{"compound": "Sr₄Zr₃O₁₀", "space_group": "Fmm2", "method": "r²SCAN", "E_form [eV/atom]": -3.49}
{"compound": "Tl₂HgSnTe₄", "space_group": "I4̄2m", "method": "HSE06", "calculated bandgap [eV]": 0.46}
{"compound": "Zr4Pd2O", "space_group": "Fd-3m", "system": "(331) surface", "method": "PBEsol", "γ_surf [J m-2]": 1.94}
{"compound": "LiPtIn₄", "space_group": "I4/mcm", "method": "r²SCAN", "G [GPa]": 18, "elastic modulus (E) [GPa]": 50}